Calculated properties

We ran r²SCAN+rVV10 on a CaSO4(001)/AlP(110) stack and found that its work of separation W_sep is 0.21 J/m2, its d_min (film–substrate) is 1.96 angstrom and its interface dipole barrier is -0.85 eV.
We ran r²SCAN with HSE06 band edges on a-Al2O3 with a crystalline ReW overlayer, interfacial oxygen 4.5 nm⁻² (remark: a learned potential made the glass; doubtful) and found that its p-type SBH is 3.66 eV.
We ran r²SCAN+rVV10 with HSE06 band edges on Pmc21 AlInN2(010) [wurtzite (10-10)] on R-3c Al2O3(01-12) and found that its band offset VBM(film) − VBM(substrate) is 2.04 eV and its band offset CBM(film) − CBM(substrate) is -3.64 eV.
We ran r2SCAN on a-Al2O3 with a crystalline Ta3AlC4 overlayer, interfacial oxygen 4.5 nm⁻² (remark: a learned potential made the glass; this method failed its lab check) and found that its effective gate work function φm,eff is 4.159 eV.
When an AlSb(100)/Cu2CdSnTe4(001) stack is calculated with r²SCAN+rVV10, the work of separation W_sep is 1.15 J/m2, the d_min (film–substrate) is 2.53 angstrom and the interface dipole barrier is 0.87 eV.
We ran dielectric-dependent PBE0 on amorphous Ti0.6Zr0.4O2 on InGaAs2 (remark: a learned potential made the glass; this method failed its lab check) and found that its theoretical gate dielectric bandgap is 4.968 eV.
We ran r²SCAN+rVV10 on a RbMnF3(100)/cubic GeTe(100) stack and found that its work of separation W_sep is 0.54 J/m2, its d_min (film–substrate) is 2.90 angstrom and its interface dipole barrier is 0.46 eV.
When a VH2(111)/Cu2O(111) stack is calculated with r²SCAN+rVV10 (remark: this method failed a lab check: work of separation), the work of separation W_sep is 1.76 J/m2.
We ran r²SCAN+rVV10 with HSE06 band edges on Pnma GeSe(100) on P63/mmc LiO(10-10) and found that its band offset VBM(film) − VBM(substrate) is 0.09 eV and its band offset CBM(film) − CBM(substrate) is -2.94 eV.
When Pt7Cu on GaAs(110) is calculated with r2SCAN, the specific interface energy γi is -0.04 J/m2.
When amorphous SiO2/largely crystalline HfO2 with an oxide layer of 75% La and 25% Tl is calculated with r2SCAN (remark: a learned potential made the glass), the threshold voltage shift ΔVth is -0.825 V, the thickness gain is 2.855 angstrom and the energy per cation with respect to the bulk crystalline oxide is -0.506 eV.
When a Pb0.5Sr0.5SnO3/KNbO3 heterostructure, (001) orientation, at the in-plane lattice constant of Sr0.5Pb0.5HfO3 is calculated with a dielectric-dependent hybrid+SOC (remark: this method failed a lab check: barrier for electrons), the band offset CBM(second layer) − CBM(first layer) is -0.639 eV.
When Sb in place of Si at the interface of WSi2(110) on Si(001) (1.12×10¹⁴ per cm²) is calculated with HSE06 (remark: a nearly equal site gives another shift; an idealized interface; the same calculation in r2SCAN failed its lab check), the dopant-induced shift of the electron Schottky barrier is -0.20 eV.
When InGaAs2(112) [zincblende (110)]/cubic CsPbBr3(110) is calculated with r²SCAN+rVV10 with HSE06 band edges, the band offset VBM(film) − VBM(substrate) is 0.53 eV.
When I4/mmm Sr4P2O(001) on Pnma GeS(001) is calculated with r²SCAN+rVV10 with HSE06 band edges, the band offset VBM(film) − VBM(substrate) is 0.17 eV and the band offset CBM(film) − CBM(substrate) is 0.38 eV.
We ran HSE06+SOC on In0.9375Ga0.0625P/In0.5625Al0.4375As0.9375P0.0625 on InP(001) and found that its band offset CBM(second layer) − CBM(first layer) is 0.159 eV, its band offset VBM(first layer) − VBM(second layer) is -0.182 eV, its theoretical band gap Eg of the first layer is 1.365 eV and its theoretical band gap Eg of the second layer is 1.341 eV.